We ran transition-state theory on rev-vdW-DF2//r²SCAN+rVV10 on the reaction N-H* + SiCl4 → N-SiCl3* + HCl on amorphous Si2N2O surface terminated with 1.7 NH2, 3.4 OH and 3.4 NH groups per nm² (1.18 nm² slab cell, gas phase at 10 Pa) (remark: this method missed its lab check on sticking probabilities; its edge-sharing tetrahedra may be unusually reactive; one patch of a glass that a learned potential made; the adsorbed by-product has given its proton to another atom; the slab has a lower form) and found that its log10(r_net / s⁻¹) per site at 150 °C, competing reactions neglected is -2.9, its log10(r_net / s⁻¹) per site at 250 °C, competing reactions neglected is -2.5, its log10(r_net / s⁻¹) per site at 350 °C, competing reactions neglected is -2.3 and its log10(r_net / s⁻¹) per site at 450 °C, competing reactions neglected is -2.0.

We ran RPBE on the two-terminal structure with fcc Rh(111) leads joined by a bcc W(110) film of 7 atomic layers (layers named in order from the bottom, domain matching 6:5:6 in surface cells, strain within 2.6%, close-packed rows offset in azimuth by 19° then 19° relative to the preceding layer, one lead twinned relative to the other) (remark: the same calculation in r2SCAN missed its lab check; an idealized interface) and found that its Wad (W/upper Rh) is 4.49 J m⁻².

When the second intermediate in the aqueous cleavage of the Ge-Ge bond of Ge(GeH3)(OH)2-GeH3 (a cluster model of germanium) by OH⁻ (3 further explicit waters, etchant at 1 mol/L, associative path; at this point: with the bond broken and a new group on the center) is calculated with ωB97M-V/SMD//B3LYP-D4, the IAO charge on the central Ge atom is 1.34 e and the partial charge on the leaving germanium from intrinsic atomic orbital analysis is -0.40 e.

When the etch step COF2(g) → COF (on 1 Ga and 1 O) + F (on 2 Zn) (COF2 breaking its C-F bond) on adsorbate-free amorphous InGaZnO4 (in-plane cell area of 1.16 nm²) is calculated with HSE06-D3(BJ)//r²SCAN+rVV10 (remark: not checked against measurements; a higher saddle may lie on the way; one patch of a glass that a learned potential made; the path starts from an adduct; the saddle covers only a later part of the step), the activation barrier relative to the adsorbed reactants is 0.31 eV, the energy of the transition state with respect to the infinitely separated reactants is -0.96 eV and the overall activation barrier ΔE‡ (largest uphill difference between any state and a subsequent one) is 0.31 eV.

When a vacancy of In next to a vacancy of O in bixbyite In2O3 (space group Ia-3) (charge 0, spin 1/2, on the In site with 6 O at a mean 2.19 Å, about C1 symmetry, nucleus: In with 6 O at 2.13 to 2.25 Å, 2.25 Å from the atom with the most spin) is calculated with HSE06 (remark: this charge is never the stable one), the atomic spin population (Voronoi partitioning) is -0.006 electrons, the atomic s spin population ρs (PAW sphere) is -0.003 electrons, the p-orbital spin population in the atom's PAW sphere is -0.005 electrons and the integrated d spin density inside the atomic PAW sphere is -0.001 electrons.

We ran r²SCAN with HSE06 band edges on K on C's site in 4H-SiC (space group P63mc) (on the 2b site with 4 Si neighbours at a mean 1.88 Å) (remark: a lower state may be missing; an unsure finite-size correction; a charge may not be stable; the host's gap may be too narrow) and found that its (4+/3+) defect level above the top of the valence band is 1.03 eV, its (4+/3+) defect level below the bottom of the conduction band is 2.11 eV, its (3+/2+) defect level above the top of the valence band is 1.16 eV and its (3+/2+) defect level below the bottom of the conduction band is 1.98 eV.

When the reaction of H3O⁺(aq) with the SiBN model cluster Si(NH2)3-NHBH2 that hydrolyzes the Si–N bond (1 M etchant, 3 more waters treated explicitly, associative channel, distinct from the lowest-lying path found) is calculated with r²SCAN-D4/SMD//B3LYP-D4 (remark: this method missed its lab check; ωB97M-V's Si-N barriers are far below those from measured etch rates), the Gibbs free energy of activation ΔG‡ at 25 °C for the greatest climb from the reactants or any previously reached minimum is 119.9 kJ mol⁻¹.

We ran r²SCAN ΔSCF on r²SCAN+rVV10 geometries on a Si atom (in Cl4H2NSi2; bonded to 3 Cl and Si) of the adsorbed product of the step O-Si(SiCl3)Cl2* + NH3 → O-Si(SiCl3)Cl(NH2)* + HCl (earlier: Si2Cl6 binds at O-H and loses Cl as HCl; SiCl3 = trichlorosilyl) on hydroxylated α-cristobalite SiO2(101) (single silanols, 4.9 OH/nm²) (adsorbed at a surface density of 0.61 × 10¹⁴ per cm²) (remark: its lab check passed, but had no case like this; the product may have lower forms) and found that its silicon 2p3/2 ionisation energy referred to the adsorbate-free surface's vacuum level after calibration against a single measured line is 108.77 eV, its ΔBE(Si 2p3/2) vs. the substrate peak is 0.13 eV, its Si 2p3/2 CLS in the initial-state approximation, relative to the substrate peak is 0.89 eV and its final-state contribution to the Si 2p3/2 core-level shift relative to the substrate peak is -0.76 eV.

We ran PBEsol on Cl migration by the interstitial mechanism in wurtzite GaN (space group P63mc) (path: the lowest for long-range travel within one plane, charge -1) (remark: not checked against measurements) and found that its migration energy is 1.15 eV.

When the band of the antisymmetric C-H stretch of CH3 bonded to C (6 modes per cell) at the reacting site after the step O-H* + Hf(NEtMe)4 → O-Hf(NEtMe)3* + HNEtMe on Si(100)-(2×1), with one OH and one H on each dimer, and every OH on the same side of the row (1.2 nm² cell) is calculated with rev-vdW-DF2 (remark: not checked against measurements; the product may have lower forms), the IR band intensity per simulation cell (electric field along the surface normal) is 55 km/mol.

We ran rev-vdW-DF2//r²SCAN+rVV10 on tetrakis(dimethylamido)hafnium adsorbed on a full inhibitor layer of HCOOH (bound by HCOOH → CHO2* + ½ H2; 7.6 per nm²), less one molecule per cell, on clean (0001) facet of Ru (supercell area of 1.57 nm²) (remark: not checked against measurements) and found that its E_ads of the molecule (negative = bound) is -0.77 eV.

We ran r2SCAN on an In atom (neighbours O at 2.03, 2.14, 2.18, 2.23, 2.26 and 2.55 Å; nearest metal Ga at 2.86 Å; 4.3 Å from the defect) at an O vacancy (charge +1; the missing O was bonded to 2 Ga and 1 Zn; nearest metals Ga at 1.5 Å, Ga at 1.8 Å, Zn at 2.0 Å, In at 3.2 Å and Zn at 3.2 Å) in a-InGaZnO (In:Ga:Zn = 1:1:2) (remark: a learned potential made the glass; the structure isn't a minimum in HSE06; this form is never the stable one in HSE06) and found that its s contribution to the local spin moment in the PAW sphere is 0.002 electrons, its p-orbital spin population in the atom's PAW sphere is 0.000 electrons and its on-site d spin population (PAW sphere) is 0.001 electrons.